Computed values

| Compound | Symmetry | Case | Theory | Remark | Result |
|---|---|---|---|---|---|
| tetragonal lanthanum iron arsenide oxide | - | at 600 K | DFT-r2SCAN | - | median free path (heat carriers) 19 nm; median speed (heat carriers) 2.4 km/s; median lifetime (heat carriers) 8.1 ps |
| BaNi$_3$V$_2$O$_8$(OH)$_2$ | No. 166 | - | r2SCAN+U | - | mean phonon frequency (Ba) 65 cm-1; mean phonon frequency (Ni) 224 cm-1; mean phonon frequency (V) 414 cm-1; mean phonon frequency (O) 440 cm-1; mean phonon frequency (H) 1665 cm-1 |
| PbPdF4 | I4/mcm | electrons | HSE06 + spin-orbit coupling | - | Seebeck coefficient at 900 K (doping 1e+18 per cm³) -664 μV/K; Seebeck coefficient at 900 K (doping 1e+19 per cm³) -466 μV/K; Seebeck coefficient at 900 K (doping 1e+20 per cm³) -275 μV/K; Seebeck coefficient at 900 K (doping 1e+21 per cm³) -122 μV/K |
| ScAl3N4 | Cm | - | DFT-r2SCAN | - | highest mode slope 4.8 cm-1/GPa; highest mode Gruneisen parameter 1.19; least Gruneisen parameter of modes from 50 cm-1 -0.54; bulk modulus 186 GPa |
| ordered In$_{0.875}$Al$_{0.125}$As | No. 216 | - | DFT-r2SCAN | - | band gap's slope at 300 K (by vibrations at a fixed lattice) -0.20 meV/K; band gap's zero point shift (by vibrations at a fixed lattice) -27 meV; band gap's shift at 300 K (by vibrations at a fixed lattice) -72 meV |
| Ag$_2$In$_2$TeSe$_3$ | No. 5 | valence-band holes | r2SCAN + spin-orbit coupling | The undoped crystal's own electrons and holes change the coefficient by 10 μV/K or more up to 10¹⁸ per cm³ at 600 K and up to 10¹⁹ at 900 K, and the second set's often at heavier doping and lower temperature too. Those values, of which some even have their sign reversed, hang on the gap, and on giving electrons and holes the same relaxation time. r2SCAN usually makes a gap too narrow. HSE06 gives these bands a gap of 0.85 eV | Seebeck coefficient at 300 K (doping 1e+18 per cm³) 424 μV/K; Seebeck coefficient at 300 K (doping 1e+19 per cm³) 245 μV/K; Seebeck coefficient at 300 K (doping 1e+20 per cm³) 123 μV/K; Seebeck coefficient at 300 K (doping 1e+21 per cm³) 48 μV/K |
| Cu2Al2Te3S | C2 | electrons | r2SCAN + spin-orbit coupling | - | highest power factor over relaxation time (300 K) 9.3 ×10¹⁰ W/(m K² s); highest power factor over relaxation time (600 K) 31 ×10¹⁰ W/(m K² s); highest power factor over relaxation time (900 K) 58 ×10¹⁰ W/(m K² s) |
| chalcostibite CuSbS2 | Pnma | - | r2SCAN + spin-orbit coupling | The undoped crystal's own electrons and holes change the coefficient by 10 μV/K or more up to 10¹⁹ per cm³ at 900 K, and the second set's often at heavier doping and lower temperature too. Those values, of which some even have their sign reversed, hang on the gap, and on giving electrons and holes the same relaxation time. r2SCAN usually makes a gap too narrow. HSE06 gives these bands a gap of 1.60 eV | undoped carriers of each sign (600 K) 2.6e+16 per cm³; undoped carriers of each sign (900 K) 1.2e+18 per cm³ |
| γ-silver(I) iodide | - | negative charge carriers (e⁻) | r2SCAN + spin-orbit coupling | - | Seebeck coefficient at 600 K (doping 1e+18 per cm³) -380 μV/K; Seebeck coefficient at 600 K (doping 1e+19 per cm³) -193 μV/K; Seebeck coefficient at 600 K (doping 1e+20 per cm³) -63 μV/K |
| MoPt2-type WPt$_2$ | - | at 300 K | DFT-r2SCAN | - | frequency below which heat is carried (50%) 105 cm-1; frequency below which heat is carried (90%) 140 cm-1 |
| ZnGa2SeS3 | P1 | - | DFT-r2SCAN | - | strongest infrared line 320 cm-1; strongest infrared line's intensity 482 km/mol; total infrared intensity 2005 km/mol; highest polar longitudinal frequency 387 cm-1 |
| K2NiF4-type Sr$_2$ZrO$_4$ | - | valence-band holes | HSE06 + spin-orbit coupling | - | highest power factor over relaxation time (300 K) 13 ×10¹⁰ W/(m K² s); highest power factor over relaxation time (600 K) 26 ×10¹⁰ W/(m K² s); highest power factor over relaxation time (900 K) 37 ×10¹⁰ W/(m K² s) |
| BaAg$_2$S$_2$ | No. 164 | - | DFT-r2SCAN | - | highest mode slope 5.0 cm-1/GPa; highest mode Gruneisen parameter 1.09; least Gruneisen parameter of modes from 50 cm-1 1.09; bulk modulus 56 GPa |
| SrTiTeO$_6$ | No. 163 | at 600 K | DFT-r2SCAN | - | frequency below which heat is carried (50%) 63 cm-1; frequency below which heat is carried (90%) 186 cm-1 |
| RbYTe2 | P63/mmc | electrons | r2SCAN + spin-orbit coupling | - | highest power factor over relaxation time (300 K) 13 ×10¹⁰ W/(m K² s); highest power factor over relaxation time (600 K) 35 ×10¹⁰ W/(m K² s); highest power factor over relaxation time (900 K) 61 ×10¹⁰ W/(m K² s) |
| Sr4Al6O12S | I-43m | - | DFT-r2SCAN | - | electron Frohlich coupling 3.78; electron polaron binding 143 meV; electron polaron mass 1.0 m_e; mean longitudinal polar phonon 36 meV |